DFT results

DFT (PBEsol) gives CoSn₄ (P4/nbm) (remark: doubtful) a DOS within ~0.2 eV of EF of 0.415 states/eV per atom.
HSE06 hybrid DFT gives Ta₃Ni₂ (I4/mmm) a DOS within ~0.2 eV of EF of 0.570 states/eV per atom.
r2SCAN+rVV10 predicts that WZrSTe₃ (P3m1) (remark: doubtful) has a DOS within ~0.2 eV of EF of 0.332 states/eV per atom.
DFT-LDA gives Mo₄AlSn (I422) a DOS within ~0.2 eV of EF of 0.907 states/eV per atom.